Simulation summary

compound  case  functional  remark  harmonic frequency [1/cm]  harmonic wavenumber with deuterium substituted for hydrogen [1/cm]
clean Si(001)-(2×1) surface  band of the Si-Si stretch of Si bonded to three Cl and Si (mixed with the symmetric Si-Cl stretch of Cl bonded to Si; one mode per cell) at the reacting site after the step SiHCl3(g) → SiCl3* + H* (at the two atoms of one dimer (bare Si and bare Si)), cell area 2.4 nm²  r2SCAN+rVV10  the product may have lower forms  543  546